According to r2SCAN, the (101) surface of Ba2ZnF6 (I4/mmm) (ending in half a plane of F over Ba) has a computed Eg(surface) of 5.48 eV.
According to r2SCAN, LaZnPO(100) surface (P4/nmm) (outermost layer LaZnPO, subsurface LaZnPO) has a computed Eg(surface) of 0.91 eV.
At the r2SCAN+rVV10 level, ordered Cd0.75Zn0.25Te(100) surface (P-43m) (outermost layer a half layer of Cd, subsurface 2 Te) shows a computed Eg(surface) of 1.29 eV.
At the r2SCAN+rVV10 level, C4H4BrCsN2O3(001) surface (P2_1/c) (outermost layer H, subsurface O) shows a computed Eg(surface) of 3.35 eV.
At the r2SCAN+rVV10 level, the (101) surface of InGaSb2 (I-42d) (ending in half a plane of Sb over Ga) shows a computed Eg(surface) of 0.28 eV.
At the r2SCAN level, the (001) surface of CaWO4 (I41/a) (ending in 2 O over CaW) shows a computed Eg(surface) of 4.60 eV.
According to r2SCAN+rVV10, BaAu2SiTe4(001) surface (I222) (outermost layer AuTe2, subsurface BaSi) has a computed Eg(surface) of 0.24 eV.
According to r2SCAN, Hf2N2S(001) surface (Immm) (outermost layer a half layer of S, subsurface Hf) has a computed Eg(surface) of 2.34 eV.
According to r2SCAN, the (01-1) surface of Na2Cu2Si4O11 (P-1) (ending in Cu over NaO) has a computed Eg(surface) of 1.32 eV.
According to r2SCAN, Sr2DyRuO6(10-1) surface (P2_1/c) (outermost layer O, subsurface O and O) (remark: 4f levels left out) has a computed Eg(surface) of 0.93 eV.
According to r2SCAN, the (112) surface of tetragonal double perovskite Sr2CdWO6 (I4/m) (ending in 2 O over O) has a computed Eg(surface) of 2.63 eV.
According to r2SCAN+rVV10, the (101) surface of La2S3 (Pnma) (ending in La (out of LaS) over S (out of LaS) and S) has a computed Eg(surface) of 1.28 eV.
At the r2SCAN level, cotunnite-type CaH2(001) surface (outermost layer H, subsurface Ca) shows a computed Eg(surface) of 3.51 eV.
According to r2SCAN+rVV10, SrCa8Sb6(10-10) surface (R-3) (outermost layer SrCa8Sb6, subsurface SrCa8Sb6) has a computed Eg(surface) of 1.30 eV.
At the r2SCAN level, Ce3CI5(001) surface (P-1) (outermost layer I, subsurface I and I) shows a computed Eg(surface) of 0.18 eV.
According to r2SCAN, the (110) surface of RbNdW2O8 (C2/c) (ending in O over 2 O) (remark: 4f levels left out) has a computed Eg(surface) of 3.71 eV.
According to r2SCAN+rVV10, ordered Mg0.75Zn0.25Te(210) surface (P-43m) (outermost layer a half layer of MgZn, subsurface Te) has a computed Eg(surface) of 1.45 eV.
At the r2SCAN level, Ba2Ca(HPO4)2(H2PO4)2(011) surface (P2_1/c) (outermost layer H (out of BaHO2), subsurface BaO2 (out of BaHO2) and HO) shows a computed Eg(surface) of 5.68 eV.
According to r2SCAN+U, MnPO4(010) surface (Pnma) (outermost layer O, subsurface MnPO2) has a computed Eg(surface) of 1.31 eV.
According to r2SCAN, the (110) surface of AgInW2O8 (P2/c) (ending in O over O, WO, In and O) has a computed Eg(surface) of 2.41 eV.
At the r2SCAN+rVV10 level, the (011) surface of C9H9ClCuN5 (P-1) (ending in H over half a plane of H and C) shows a computed Eg(surface) of 2.59 eV.
At the r2SCAN level, Ag2MnCr2Se6(010) surface (C2/m) (outermost layer CrSe2, subsurface Ag) shows a computed Eg(surface) of 0.00 eV.
At the r2SCAN level, the (001) surface of BeSe (P42/mnm) (ending in BeSe over BeSe) shows a computed Eg(surface) of 3.33 eV.
At the r2SCAN+rVV10 level, Ba5Cd2Sb4O2(010) surface (C2/m) (outermost layer Ba5Cd2Sb4O2, subsurface Ba5Cd2Sb4O2) shows a computed Eg(surface) of 0.14 eV.